Computed values

bare Mo(110), surface Mo atom (bonded to 10 Mo, and to C of the adsorbate; level with the adsorbate-free surface's top heavy atom) beside intact adsorbed Ta(NMe2)5, coverage 0.89 per nm² by PBEsol ΔSCF on r²SCAN+rVV10 geometries (remark: its lab check passed, but had no case like this; partly dissociated, with a bond stretched by over 18%; at best metastable, as a reacted form is lower) -> core-level Mo 3d5/2 binding energy (from the Fermi level, calibrated to one measured line) 227.68 eV, core-level Mo 3d5/2 binding-energy shift (relative to the substrate's own line) -0.21 eV